| crystal | symmetry | functional | result |
|---|---|---|---|
| tetragonal V-Mo compound VMo2 | I4/mmm | r²SCAN | unscreened plasma energy of free electrons 7.24 eV; least unscreened plasma energy over polarisations 7.04 eV; lowest plasmon 11.20 eV; sunlight absorbed by an opaque piece 34 %; daylight through a 10 nm film 14 %; width of hyperbolic range 0.00 eV |
| tetragonal AlInCu2Pd2Ti2 | P-4m2 | r²SCAN | unscreened plasma energy of free electrons 3.14 eV; least unscreened plasma energy over polarisations 2.94 eV; lowest plasmon 13.78 eV; sunlight absorbed by an opaque piece 49 %; daylight through a 10 nm film 34 %; width of hyperbolic range 0.00 eV |
| tetragonal Mg-Au-Bi compound Mg3Au2Bi | P4/mmm | r²SCAN | unscreened plasma energy of free electrons 7.74 eV; least unscreened plasma energy over polarisations 6.28 eV; lowest plasmon 10.74 eV; plasmonic quality −ε1/ε2 at 633 nm 1.6; sunlight absorbed by an opaque piece 17 %; daylight through a 10 nm film 24 % |
| orthorhombic Sc2CuN (scandium copper nitride) | Cmcm | r²SCAN | unscreened plasma energy of free electrons 1.87 eV; least unscreened plasma energy over polarisations 1.77 eV; lowest plasmon 13.52 eV; sunlight absorbed by an opaque piece 54 %; daylight through a 10 nm film 36 %; width of hyperbolic range 0.00 eV |
| monoclinic Ag2TaBr8 (silver tantalum bromide) | P2/m | r²SCAN+rVV10 | unscreened plasma energy of free electrons 1.69 eV; least unscreened plasma energy over polarisations 0.35 eV; lowest plasmon 18.56 eV; sunlight absorbed by an opaque piece 78 %; daylight through a 10 nm film 63 %; width of hyperbolic range 0.52 eV |
| orthorhombic Ca-Mg-Ga compound Ca3MgGa | Cmcm | r²SCAN | unscreened plasma energy of free electrons 3.28 eV; least unscreened plasma energy over polarisations 3.16 eV; lowest plasmon 10.25 eV; plasmonic quality −ε1/ε2 at 633 nm 0.83; sunlight absorbed by an opaque piece 35 %; daylight through a 10 nm film 43 % |
| rhombohedral Ca-La-Mg compound Ca2LaMg9 | R-3m | r²SCAN | unscreened plasma energy of free electrons 3.60 eV; least unscreened plasma energy over polarisations 3.51 eV; lowest plasmon 10.22 eV; plasmonic quality −ε1/ε2 at 633 nm 1.1; sunlight absorbed by an opaque piece 27 %; daylight through a 10 nm film 35 % |
| orthorhombic Sr-Y-Ga compound SrYGa3 | Cmcm | r²SCAN | unscreened plasma energy of free electrons 3.16 eV; least unscreened plasma energy over polarisations 1.74 eV; lowest plasmon 12.75 eV; sunlight absorbed by an opaque piece 50 %; daylight through a 10 nm film 30 %; width of hyperbolic range 0.00 eV |
| cubic Sc-Pd-Pt-Sn compound ScPdPtSn | F-43m | r²SCAN | unscreened plasma energy of free electrons 4.97 eV; lowest plasmon 13.22 eV; plasmonic quality −ε1/ε2 at 633 nm 0.58; sunlight absorbed by an opaque piece 44 %; daylight through a 10 nm film 42 %; mean interband ε2 from 800 to 2500 nm 26 |
| tetragonal Mg-Pt-Cu compound Mg5Pt4Cu | P4/mmm | r²SCAN | unscreened plasma energy of free electrons 6.57 eV; least unscreened plasma energy over polarisations 6.16 eV; lowest plasmon 15.61 eV; plasmonic quality −ε1/ε2 at 633 nm 0.83; sunlight absorbed by an opaque piece 27 %; daylight through a 10 nm film 27 % |
| monoclinic Sr-Zn-Bi compound Sr3Zn2Bi4 | C2/m | r²SCAN+rVV10 | unscreened plasma energy of free electrons 2.64 eV; least unscreened plasma energy over polarisations 1.10 eV; lowest plasmon 10.96 eV; sunlight absorbed by an opaque piece 53 %; daylight through a 10 nm film 30 %; width of hyperbolic range 0.03 eV |
| YSc5Ru4 | P4/mmm | r²SCAN | unscreened plasma energy of free electrons 4.55 eV; least unscreened plasma energy over polarisations 4.20 eV; lowest plasmon 11.51 eV; sunlight absorbed by an opaque piece 43 %; daylight through a 10 nm film 32 %; width of hyperbolic range 0.00 eV |
| Mg3Zn8Ga | R3m | r²SCAN | unscreened plasma energy of free electrons 5.94 eV; lowest plasmon 12.20 eV; plasmonic quality −ε1/ε2 at 633 nm 1.2; sunlight absorbed by an opaque piece 17 %; daylight through a 10 nm film 11 %; width of hyperbolic range 0.00 eV |
| orthorhombic Sc-Mg-Ru compound Sc5MgRu6 | Immm | r²SCAN | unscreened plasma energy of free electrons 5.18 eV; least unscreened plasma energy over polarisations 4.53 eV; lowest plasmon 11.05 eV; plasmonic quality −ε1/ε2 at 633 nm 0.66; sunlight absorbed by an opaque piece 34 %; daylight through a 10 nm film 52 % |
| hexagonal LaCo2Ge (lanthanum cobalt germanide) | P6_3/mmc | r²SCAN | unscreened plasma energy of free electrons 4.06 eV; least unscreened plasma energy over polarisations 3.80 eV; lowest plasmon 13.30 eV; plasmonic quality −ε1/ε2 at 633 nm 0.24; sunlight absorbed by an opaque piece 44 %; daylight through a 10 nm film 32 % |
| cubic La-Cu-Zn compound LaCuZn2 | F-43m | r²SCAN | unscreened plasma energy of free electrons 3.77 eV; lowest plasmon 12.73 eV; plasmonic quality −ε1/ε2 at 633 nm 0.65; sunlight absorbed by an opaque piece 38 %; daylight through a 10 nm film 26 %; mean interband ε2 from 800 to 2500 nm 36 |